DFT results

Rb₅SrK₂Zn₄Ge₄ (P1, #1), dopants close together; HSE12s; theoretical largest Eg near the Fermi energy 0.354 eV; maximum local spin moment 0.041 μ_B
Ni₄ZnO₅(001) slab (Immm, #71), 7.3 Å thick; HSE06 (remark: not the ground state; doubtful); electron affinity (EA) 3.51 eV
Zr₃Pd₂Zn₇ (C2/m, #12), zirconium-site tungsten (WZr) (15-fold site), 1 of 9 replaced; r2SCAN; unit cell dimension a 8.901 angstrom; cell length b 5.140 angstrom; c 8.869 angstrom; mean distance between the dopant and its 15 nearest neighbours 2.980 angstrom; volume change per atom -1.366 %
SrSb₂(010) slab (P2₁/m, #11), 6.5 Å thick; HSE06; work function φ 3.44 eV
RbBa2TaO5 (Immm), (100) surface, 8.1 Å film; HSE12; theoretical direct band gap 3.800 eV
VMo₃(010) slab (Immm, #71), 10.9 Å thick; r2SCAN+SOC; surface energy γ 3.06 J/m^2
HfPt₂, (101)-oriented film, ~13 Å thick ({301} of the parent tetragonal lattice), outermost Pt replaced by Pd; HSE06; theoretical E_gap 0.00 eV
NdCuGa₃(100) slab (I4mm, #107), 4.2 Å thick; PBEsol; work function φ 4.21 eV